{"compound": "o-hafnium dioxide", "space_group": "Pca21", "system": "N on the O site adjacent to Sr on the Hf site, q = 0, 3-coordinate O site, point group C1", "method": "HSE06 at r²SCAN's lattice", "d(N–O) at the defect [Å]": 1.375}
{"compound": "α-quartz silicon dioxide", "space_group": "P3221", "system": "N on the O site adjacent to Zr on the Si site, C1-symmetric defect with net charge +2", "method": "HSE06 at r²SCAN's lattice", "d(N–O) at the defect [Å]": 1.311}
{"compound": "anatase (titania)", "system": "N on the O site adjacent to Y on the Ti site, C1-symmetric defect with net charge +1", "method": "HSE06 at r²SCAN's lattice", "d(N–O) at the defect [Å]": 1.334}
{"compound": "O-precovered Ru(0001) (0.25 ML, hcp sites, 2×2)", "system": "N atom (bonded to O, and to Ru of the surface) of intact adsorbed NO, areal coverage of 0.99 per square nanometer", "method": "r²SCAN+rVV10", "d_N-O [Å]": 1.16, "N–Ru bond length to the surface [Å]": 1.75, "height along the surface normal, measured from the adsorbate-free slab's topmost heavy atom [Å]": 0.8}
{"compound": "α-aluminium oxide", "space_group": "R-3c", "system": "N on the O site adjacent to an Al vacancy, C1-symmetric defect with net charge +4", "method": "HSE06 at r²SCAN's lattice", "shortest N–O bond length at the defect [Å]": 1.187}
{"compound": "IGZO", "space_group": "P2/m", "system": "Li on the Zn site adjacent to N on the O site, row-ordered Ga/Zn, charge state +3, C1 symmetry", "method": "HSE06 at r²SCAN's lattice", "remark": "further local modes may be missing", "shortest N–O bond length at the defect [Å]": 1.315, "average Li–O bond length over 2 bonds to the defect Li [Å]": 1.776}
{"compound": "Mo(110) slab with a p(2×1) array of O adatoms in threefold-coordinated hollows (½ monolayer)", "system": "N atom (bonded to O and N, and to 2 Mo of the surface) of intact adsorbed N2O, areal coverage of 0.89 per square nanometer", "method": "r²SCAN+rVV10", "remark": "at best metastable, as a reacted form is lower", "d_N-O [Å]": 1.31, "N–N bond length [Å]": 1.33, "minimum adsorbate–substrate bond length d(N–Mo) [Å]": 2.05, "longest N–Mo(surf) bond length [Å]": 2.30, "height along the surface normal, measured from the adsorbate-free slab's topmost heavy atom [Å]": 0.4}
{"compound": "m-zirconium oxide", "system": "N in an interstitial position, q = -1, 3-coordinate O site, point group C1", "method": "DFT (r2SCAN)", "remark": "the structure may be metastable in r2SCAN", "d(N–O) at the defect [Å]": 1.488, "total spin moment m_spin [μB]": 0}
{"compound": "HZO", "space_group": "Pc", "system": "N in an interstitial position, polar orthorhombic polymorph, Hf/Zr ordered in alternate (001) layers, net charge +1, local symmetry C1", "method": "RPBE at r²SCAN's lattice", "shortest N–O bond length at the defect [Å]": 1.411}
{"compound": "bixbyite In2O3", "space_group": "Ia-3", "system": "interstitial N, charge +1, C1 symmetry", "method": "HSE06 at r²SCAN's lattice", "d(N–O) at the defect [Å]": 1.235}
{"compound": "hexagonal lanthanum(III) oxide", "space_group": "P-3m1", "system": "Ge on the La site adjacent to N on the O site, q = +2, 4-coordinate O site, point group C1", "method": "RPBE at r²SCAN's lattice", "remark": "further local modes may be missing", "d(N–O) at the defect [Å]": 1.516}
{"compound": "β-gallia", "space_group": "C2/m", "system": "Li on the Ga site adjacent to N on the O site, q = 0, 6-coordinate Ga and 3-coordinate O sites, point group C1", "method": "PBEsol at r²SCAN's lattice", "d(N–O) at the defect [Å]": 1.358, "average Li–O bond length over 2 bonds to the defect Li [Å]": 1.957}
{"compound": "zinc(II) oxide", "system": "N in an interstitial position, charge state +1, Cs symmetry", "method": "PBEsol at r²SCAN's lattice", "d(N–O) at the defect [Å]": 1.263}